Computed values

Q: What does PBEsol give for InAl5B2N8 (P3m1)?
A: The formation energy is -0.97 eV/atom.